Computed values

interstitial O in a-InGaZnO<sub>4</sub> at a reduced density of 4.75 g/cm³ (at a site where it rests at charge 0 as a peroxide ion, with O bonded to Zn at 1.95 Å, In at 2.15 Å, and O bonded to Zn at 2.12 Å, In at 2.29 Å, In at 2.31 Å) was studied in r²SCAN (remark: a learned potential made the glass; not checked against measurements, and a related check on crystals missed; one site in one model), where its (0/2-) charge transition level above the VBM equals 0.72 eV. Within harmonic transition-state theory on RPBE//rev-vdW-DF2, the surface reaction CHCHC_ads → CCHC_ads + H_ads on Rh(111) with 7.9 × 10¹⁴ cm⁻² of preadsorbed O (1.01 nm² cell) (remark: the layer rearranges into a higher form than its reference, and a lower one may exist; the search may have missed a lower arrangement of the layer) is found to have a base-10 logarithm of the forward reaction rate constant in s⁻¹ at 200 °C of 3.1, a base-10 logarithm of the forward reaction rate constant in s⁻¹ at 300 °C of 4.9, a base-10 logarithm of the forward reaction rate constant in s⁻¹ at 400 °C of 6.1 and a log10 of the site-normalized backward rate constant in s⁻¹ at unit coverages, 300 °C of 10.5. Within PBEsol on HSE06 geometries, interstitial Fe in monoclinic HfO2 (P21/c) (charge 0, spin 1, about C1 symmetry, nucleus: O with 4 Hf at 2.16 to 2.32 Å and 1 Fe at 2.41 Å, 2.41 Å from the atom with the most spin) is found to have an isotropic ¹⁷O HFCC of -18.9 MHz, an axial component of the ¹⁷O hyperfine tensor, (A∥ − A<sub>iso</sub>)/2 of -4.08 MHz and an integrated spin magnetization in the atom's Voronoi volume of 0.049 electrons. Within ωB97M-V/SMD//B3LYP-D4, the third intermediate in the aqueous cleavage of the Ge-O bond of GeCl2(OH)-OGeH3 (a cluster model of GeO2) by water (3 further explicit waters, in pure water, associative path; at this point: adduct) is found to have a WBI of the Ge–O bond to the leaving group of 0.46, an intrinsic atomic orbital (IAO) charge on the Ge center of 1.45 e and an IAO charge q(O) of the leaving atom of -0.78 e.